ordered In₀.₁₂₅Al₀.₈₇₅N [Cm, monoclinic], Na-for-Al substitution (Na_{Al}), chemically ordered alloy, host site 2a with 4-fold N coordination, d_avg = 1.91 Å, μ_Na = -0.84 eV and μ_Al = -3.06 eV vs. the elements; r²SCAN with HSE06 band edges + a polaron self-interaction correction (remark: not converged with the cell's size; not checked against measurements); E_form at the VBM (q = -1) 5.93 eV
a-SiC:H with 42 at.% H (modeled as Si₄₀C₄₄H₆₀), reaction Si-H + NH3 → Si-NH2 + H2 of one molecule with one Si-H bond, averaged over 3 representative bonds; r²SCAN+rVV10 (remark: barely checked against measurements; the glass is a bond-switching model; probably about 0.2 eV too low, to judge by coupled cluster on molecules; at some sites a higher saddle may lie on the way); barrier height ΔE‡ relative to the infinitely separated molecule and glass 2.01 eV; E_act with respect to the molecule's most favorable state next to the bond 2.16 eV
polar Pca2₁ HfO₂ containing Mg on 3.12% of cation sites together with compensating O-site vacancies on 1.56% of O sites, (111) film, -1% epitaxial strain, one Hf₃₁MgO₆₃ SQS supercell; r²SCAN+rVV10; Q_Bader(Mg), mean 1.77 e; Q_Bader(Hf), mean 2.73 e; Q_Bader(O), mean -1.37 e
amorphous Al2O3 with 7.2 OH per nm², reaction O-H* + WF6 → O-WF5* + HF at a full inhibitor layer of acetic acid (bound by AcOH + OH* → C2H3O2* + H2O; 5.4 per nm²), less one molecule per cell,, 1.11 nm² cell, gas at 10 Pa; transition-state theory on ωB97M-V//r²SCAN+rVV10 (remark: not checked against measurements; one patch of a glass that a learned potential made; the reference layer relaxed to a lower form; the slab has a lower form; with estimated vibrations); log10(r_net / s⁻¹) per site at 250 °C, competing reactions neglected -12.8; log10(r_net / s⁻¹) per site at 400 °C, competing reactions neglected -10.1; log10(r_net / s⁻¹) per site at 550 °C, competing reactions neglected -8.3
InGaZnO₄ [P2/m, monoclinic], missing In atom neighboring a W-for-In substitution (v_{In}–W_{In}), Ga and Zn ordered in rows, charge +2, spin 1, on the In site with 6 O at a mean 2.19 Å and the In site with 6 O at a mean 2.19 Å, about C2 symmetry, nucleus: W with 6 O at 1.80 to 2.07 Å, part of the defect, 5.2 Å from the atom with the most spin; DD-PBE0 on HSE06 geometries (remark: transition-metal guests' couplings missed their lab check; the PAW potential made test molecules' isotropic parts too large; the isotropic part lacks core polarization); ¹⁸³W isotropic hyperfine coupling constant 0.00 MHz
wurtzite AlN with Mg on 12.5% of the cation sites and Zr on 12.5% of the cation sites, with the dopants filling adjacent basal planes in turn, stress-free, Al36Mg6Zr6N48 cell; r²SCAN+rVV10; N effective coordination number 3.9; average bond length l_av of N 1.934 angstrom
regular O atom near the a-HfO₂/a-In₂O₃ interface, 1.6 Å into the amorphous In2O3 from interface 2, total charge +1, reaction: O-H → H on another O, sought towards the channel's middle; r²SCAN + harmonic transition-state theory (remark: one path at one site in one model; the reactants have a lower arrangement; only H's modes are counted; no tunnelling; not checked against measurements); H/D KIE for the forward step at 125 °C 3.8; H/D KIE for the forward step at 400 °C 2.4
MgO [Fm-3m], Sb on Mg's site, charge +3, no free-carrier scattering, 1e20 defects/cm³; r²SCAN + T-matrix and Boltzmann transport (remark: this method missed its lab check on dopants that give free carriers); lattice thermal conductivity at 300 K with defect scattering from the mass difference only 43.5 W m-1 K-1